Q: What does HSE give for In2O2ICl in Pmm2?
A: The computed least direct gap is 2.05 eV.

Q: What does HSE give for CuNBr in P-3m1?
A: The computed least direct gap is 3.32 eV.

Task: estimate the HSE result for Ag1 Au1 Br4 in I4/mcm.
Answer: computed least direct gap 1.41 eV

Task: estimate the HSE result for Mg2GaSbO6 in R3.
Answer: computed least direct gap 4.61 eV